Computed values

According to DFT-r2SCAN, trigonal LuF3(11-20) surface (space group P-3m1) (film thickness 7.7 Å) has an electron affinity χ of 1.73 eV. According to DFT (LDA), a neutral vacant Hf site (Va_Hf) (5-fold site) in tetragonal Hf4CN2 (space group I4/mmm) (35 atoms per supercell) has a mean density of states in a window of roughly ±0.4 eV centred on EF of 0.397 states/eV per atom.